- K4ScPu3O8 [R-3m]: r2SCAN meta-GGA effective mass of conduction electrons within the a–b plane 0.92 mₑ, electron mass parallel to the c-axis 1.5 mₑ